First-principles data

crystal; case; functional; remark; (0/-1) charge transition level above the VBM of amorphous InGaZn₄O₇ [eV]
Hf-site In near the a-HfO₂/a-InGaZn₄O₇ interface; 2.0 Å into the amorphous HfO2 from interface 2, at a site bonded to 8 O; HISS; "one site in one model; includes a wider rearrangement of the stack; not converged with the cell's size; the same calculation in HSE06 missed its lab check"; 1.96